Simulation summary

According to HSE06+D3, SiC in R3m has a calculated lowest direct bandgap of 4.20 eV, a volumetric mass density of 3.31 g/cm^3 and an E_hull (compound itself excluded from the hull) of -351 meV per atom. Measurements on SiC (3C, F-43m) find a smallest direct gap of 6.0 eV (298 K). Measurements on SiC (phase not stated) find a density of 3160 kg/m³ (293 K, high purity). At the r²SCAN+rVV10 level, the (010) surface plane of Cd3Se2S in Cc shows a γ_surf of 0.52 J/m2. According to r²SCAN+U, ZnNi12O6(OH)10F4 in C2/m has a bulk modulus B of 97 GPa. At the r²SCAN+U level, MgNi2O4 in I4_1/amd (element: O) shows a surface oxygen vacancy formation energy of 2.37 eV. According to r²SCAN+rVV10, the (010) surface of Pb2InTe2Br in Immm has a γ_surf of 0.29 J/m2. According to r²SCAN, against HSE06's band edges, the Ni_i defect in MgZn2WO6 in R3 has a defect donor level below the conduction band edge of 0.80 eV and a depth of the defect's deepest level from the nearer band edge of 1.15 eV. According to HSE06, K2GaAlSe4 in I-42m has a magnetization M of 0.00 μB per atom. According to r²SCAN+rVV10, MgNiAl6V8O32 in R3 has a bulk modulus B of 52 GPa. At the r²SCAN+U level, FeAsO3 in R-3 (element: Li) shows a mean lithium binding energy at interstitial sites of 2.64 eV, a mean lithium intercalation potential of 2.64 V, a volume expansion upon Li insertion of 7.5 % and an energy of the Li-filled structure relative to competing phases of 45 meV per atom. According to r²SCAN, the (0001) surface plane of LuAl23B48 in P6/mmm has a γ_surf of 1.06 J/m2. According to r²SCAN+rVV10, the (001) surface plane of Sc5Te4Se4 in C2/m has a work function φ of 5.92 eV. At the r²SCAN+rVV10 level, Li2HgSnSe4 in Pmn21 shows a shear modulus G of 13 GPa and a Young's modulus E of 34 GPa. At the r²SCAN level, the (101) surface of Fe5GaAl2 in I4/mmm shows a γ_surf of 1.83 J/m2. At the r²SCAN level, Cd2GeAs4 in Pnma shows a r2SCAN electronic dielectric constant of 13.88. According to HSE06, BiIF2 in P-3m1 has a calculated E_gap of 1.58 eV. According to r²SCAN, Pb12O17 in P-1 has a volumetric mass density of 9.68 g/cm^3, an E_hull (compound itself excluded from the hull) of 33 meV per atom and a cohesive energy (E_coh) of 3.93 eV/atom.